DFT results

compound	symmetry	case	theory	remark	result
ordered GeS<sub>0.25</sub>Se<sub>0.75</sub>	-	2D sheet	r2SCAN meta-GGA	-	electron affinity 3.23 eV
Hg<sub>2</sub>PCl<sub>2</sub>	C2/m	-	HSE06 hybrid DFT	-	computed widest gap near the Fermi level 2.520 eV; computed gap between filled and empty levels 2.520 eV
Sr<sub>2</sub>CuS<sub>2</sub>O	Immm	-	r2SCAN meta-GGA	-	volume 20.4 Å³/atom
Mg<sub>2</sub>NbRh<sub>4</sub>In	P4/mmm	neutral missing Rh atom, 32-site supercell	SOGGA	-	density of states within about 0.4 eV of the Fermi level 0.397 states/eV per atom
Cd4SSe2Te	I-42m	-	PET-OMAD-S (machine-learned potential)	-	formation energy -0.53 eV/atom
TiMo<sub>8</sub>	I4/mmm	-	r2SCAN meta-GGA	-	volume 15.6 Å³/atom
AuAg<sub>8</sub>(110) surface	I4/mmm	film 6.1 angstroms in thickness	r2SCAN+SOC	-	work function 4.24 eV
Hf2Pt2S3Se5	Cm	-	optB88-vdW	-	hole mass (harmonic mean over directions) 0.378 m_e
Ca<sub>6</sub>Al<sub>2</sub>O	C2/m	S-for-O substitution, 1/4 substitution	HSE06 hybrid DFT	-	substitution energy 2.26 eV
Mn2Ta2O7	C2/m	-	r2SCAN meta-GGA	not the ground state	hole mass (harmonic mean over directions) 1.844 m_e; largest spin moment on one atom 4.315 μB
chalcopyrite CdSiSb<sub>2</sub>	-	-	SevenNet-l3i5 (machine-learned potential)	-	bulk modulus 41 GPa
Ag<sub>5</sub>SF<sub>4</sub>	I4/m	-	HSE06 hybrid DFT	-	density of states within about 0.2 eV of the Fermi level 0.362 states/eV per atom